DFT results

Q: What does DFT-HSE06 give for interstitial C near the SiO2/4H-SiC interfaces on both polar faces (2.4 Å into the 4H-SiC from interface 2, the C face, (000-1), of 4H-SiC against SiO2, bonded to 2 C at charge +2, bonded to 2 C + 2 Si at charge -2) (remark: one site in one model; this method missed its lab check)?
A: The Fermi contact term of the C-13 hyperfine interaction on the highest-spin-density atom, charge state -1 is 73.6 MHz.